Simulation summary

PBEsol ΔSCF on r2SCAN+rVV10 geometries gives an O atom (in C10H10Co2O4; bonded to C; O-C 1.15 Å; one of 2 alike) of reacted dicobalt hexacarbonyl tert-butylacetylene (split into C10H10Co2O4 (on Ir), CO (on Ir and O) and CO2 (with O from the slab, with no bond to the surface)) on Ir(111) with a quarter monolayer of O adsorbed at fcc hollows in a (2×2) pattern (θ = 0.98 nm⁻²) (remark: its lab check passed, but had no case like this; other products may be lower) an O 1s core-electron binding energy (CEBE) from EF on a scale anchored to one measured line of 531.95 eV.